First-principles data

## ordered Hf0.5Zr0.5O2 (No. 7), (V_O–F_O) defect complex, polar orthorhombic phase, Hf and Zr in alternate (001) planes, charge +1, on the O site with 2 Hf at 2.12 to 2.24 Å and 2 Zr at 2.15 to 2.26 Å and the O site with 2 Hf at 2.04 to 2.13 Å and 1 Zr at 2.17 Å, atom: Hf with 5 O at 2.09 to 2.15 Å and 1 F at 2.15 Å, 2.0 Å from the defect
HSE06 ΔSCF on r²SCAN geometries results
remark: such values missed their lab check, which had only other elements; the frozen core may make Hf's shifts 10 to 20% too large
ΔEB(Hf 4f) relative to the perfect crystal: -0.10 eV